Computed values

We ran transition-state theory on optB88-vdW//r2SCAN+rVV10 on the reaction [C2H5O]* + MoCl5 → Cl* + [C2H5O]MoCl4 at a full inhibitor layer of ethanol (bound by EtOH → C2H5O* + ½ H2; 5.7 per nm²) on bare ruthenium(0001) (in-plane cell area 1.57 nm², pressure of the gas 10 Pa) (remark: not checked against measurements; a lower path may exist; from a constrained structure, not a true saddle; the adsorbed precursor is ionized, so this holds only at about one per cell; the products lie above the transition state; the separated products may be too high; the top may be a constrained point on the way into the layer; with estimated vibrations) and found that its log10 of the net rate per site in s⁻¹ at 250 °C, ignoring competing reactions is 2.8, its log10 of the net rate per site in s⁻¹ at 400 °C, ignoring competing reactions is 3.3 and its log10 of the net rate per site in s⁻¹ at 550 °C, ignoring competing reactions is 2.7.
When Ru diffusing by the vacancy mechanism in tantalum carbide (Fm-3m) (on the Ta sublattice, in a pair with one Ta vacancy) is calculated with r2SCAN (remark: not checked against measurements), the binding energy of the solute–vacancy pair (positive values mean binding) is 0.25 eV.
We ran ωB97M-V//r2SCAN+rVV10 on CH4 on C(100)-(2×1):H with one H per dimer carbon (molecular adsorbate, areal density 0.99 nm⁻²) (remark: not checked against measurements) and found that its adsorbate binding energy E_b (more negative = stronger binding) is -0.13 eV.
We ran harmonic transition-state theory on rev-vdW-DF2 on CHCHC(ads) → CHC(ads) + CH(ads) on mixed-terminated (Hf/N) HfN(100) (remark: this method missed its lab check on barriers; the program warned about an electronic state) and found that its log10 of the forward rate constant in s⁻¹ at 200 °C is -6.2, its log10 of the forward rate constant in s⁻¹ at 300 °C is -2.7, its log10 of the forward rate constant in s⁻¹ at 400 °C is -0.3 and its log10 of the reverse rate coefficient in s⁻¹ per surface site at 300 °C, for unit coverages of the reacting species is 4.4.
We ran RPBE//r2SCAN+rVV10 on the etch step (*CH2)(*O)2SiF + CH3F(g) → (*O)2SiF2 + *CH2(CH3) (CH3F breaking the Si-C back bond; CH2 in place of one of the site's O neighbours) on hydroxylated α-cristobalite SiO2(101) with 4.9 single silanols per nm² (A = 1.63 nm² per surface cell) (remark: not checked against measurements; the product probably lies well above its usual form) and found that its ΔE from the separated reactants to the product is 0.01 eV.
When the etch step (*Si)GeCl3 + *Si-Cl → *Si-*Si + GeCl4(g), where the two that stay were already bonded before the step (GeCl4 leaving, with a neighbour's Cl; once the site has reacted with 2 Cl2) on Si0.5Ge0.5(100)-(2×1), with one Cl on each dimer atom (at a site where one Ge atom starts bonded to Cl at 2.17, Cl at 2.17, Cl at 2.17, Si at 2.52 Å, 1.22 nm² cell) is calculated with HSE06-D3(BJ)//r2SCAN+rVV10 (remark: r2SCAN+rVV10 missed its lab check on desorption; includes the strain of a crowded layer; one random arrangement of the alloy), the reaction energy to the separated products is 0.49 eV and the E_des(product) is 0.47 eV.
We ran LDA on Pca21-phase ZrO2 doped with 3.12% Y and 3.12% Sc (cation-site basis) and containing 1.56% compensating O vacancies (O-site basis) (cell relaxed to zero stress, single Zr30YScO63 SQS, all units switched together through Pbcm, oxygen penetrating the cation planes) (remark: not checked against measurements) and found that its polarization reversal barrier is 133.7 meV per formula unit, its end-point energy difference of the switching path (final minus initial) at fixed dopant arrangement is 2.2 meV per formula unit and its ½ΔP on switching, c-axis component is 66.3 μC/cm2.
When benzoic acid adsorbed on amorphous HfO2 with 6.7 OH per nm² (1.19 nm² cell) is calculated with transition-state theory on HSE06-D3(BJ)//r2SCAN+rVV10 (remark: not checked against measurements; one patch of a glass that a learned potential made), the Arrhenius desorption activation energy of the intact molecule at 250 °C is 1.76 eV, the log10 of the first-order rate constant for molecular desorption in s⁻¹ at 150 °C is -2.5, the log10 of the first-order rate constant for molecular desorption in s⁻¹ at 250 °C is 1.6, the log10 of the first-order rate constant for molecular desorption in s⁻¹ at 350 °C is 4.3 and the log10 of the first-order rate constant for molecular desorption in s⁻¹ at 450 °C is 6.2.
When SrTiO3 with the perovskite structure ((111) film clamped to the lattice of SrIrO3, space group Cc, pseudocubic axes a ≤ b ≤ c, single domain at 0 K and fixed strain) is calculated with r2SCAN+rVV10 with PBEsol's Born charges and ε∞ (remark: this method missed its lab check; a very soft mode makes the permittivity uncertain normal to the film; functionals disagree over twofold along one direction; functionals disagree on how polar it is; the cell is polar, so this may be a frozen ferroelectric's response; omits the quantum motion that keeps real SrTiO3 non-polar), the ⟨ε_s⟩ is 245, the static dielectric constant ε_s normal to the film plane is 197, the static dielectric tensor component ε_aa is 168, the static dielectric tensor component ε_bb is 284 and the static ε_r along c is 284.
When one impact of a neutral 14.3 eV Xe atom on bare Pt(111) slab (angle to normal: 45°, impact parameters: 1.31 Å and 1.61 Å (two top-layer Pt atoms), slab temperature: 0 K, time: at max. force on projectile) is calculated with r2SCAN (remark: not checked against measurements; one trajectory, not a mean), the E_pot relative to the resting slab plus the isolated projectile is 5.57 eV.
We ran optB88-vdW//rev-vdW-DF2 on the reaction of adsorbed SiCl with adsorbed H to form adsorbed HCl and adsorbed Si on copper (111) (remark: the same calculation in rev-vdW-DF2 missed its lab check; only an estimate, as no saddle converged) and found that its activation energy E_a (reference: reactants adsorbed separately) is 1.42 eV.
When a (110) superlattice of rutile TiO2 and GeO2 (1 and 3 cation planes in turn, stress-free, space group Pmmm, the ideal rutile cell's axes a ≤ b, single domain at 0 K and fixed strain) is calculated with r2SCAN+rVV10 with PBEsol's Born charges and ε∞ (remark: this method missed its lab check; functionals disagree on whether it's polar; undoped rutile TiO2 comes out much too soft), the mean out-of-plane relative permittivity over a field sweep of ±1 MV cm⁻¹ is 18.4, the dielectric polarisation induced along the layer normal by a 1 MV cm⁻¹ field is 1.54 μC/cm2 and the W_st (1 MV/cm, E ⊥ layers) is 0.76 J/cm³.